Calculated properties

the Fe-Co-Ni compound FeCoNi (I4mm) (-1% (100) biaxial strain) was studied in DFT (LDA), where its D(E) averaged from about 0.2 eV below to about 0.2 eV above EF equals 1.239 states/eV per atom, its Fermi-surface average of vF equals 2.493 10⁵ m/s, its degree of spin polarisation around EF equals -61.38 % and its largest local magnetic moment (spin contribution) equals 2.419 μ_B. Within PET-OMat-S (machine-learned potential), Sr₂GaTaO₆ (strontium gallium tantalate) (I4/m) (-2% strain applied along the [001] axis) is found to have a strain energy Es of 3.108 meV atom⁻¹ and a stress along the uniaxial loading direction (positive for tension) of -3.996 GPa. Within vdW-DF, Mo₃VS₈ (molybdenum vanadium sulfide) (Imm2) (applied [100]–[001] shear of +1.5%) is found to have a D(E) averaged from about 0.4 eV below to about 0.4 eV above EF of 0.243 states/eV per atom. Si₂P₂O (Cmc2₁) (-2% (001) biaxial strain) was studied in PBE+D4, where its hole eff. mass (directional harmonic avg.) equals 0.526 m_0, its strain energy Es equals 6.541 meV atom⁻¹ and its ⟨σ∥⟩ (tension positive) equals -3.008 GPa.